Simulation summary

## Ac2MgTe7 in Cmmm, orthorhombic
r2SCAN+rVV10 results
net magnetic moment: 0.00 μB per atom

## CaSnSb2 in P4/mmm, tetragonal, wavelength: 633, thickness: 10
GGA-PBEsol results
chroma C*: 7
share of sunlight that a flat surface absorbs: 30 %
transmittance of daylight through a film 10 nm thick: 36 %
width of the hyperbolic range of photon energy: 0.00 eV
contrast of the reflectance between polarisations at 633 nm: 17 points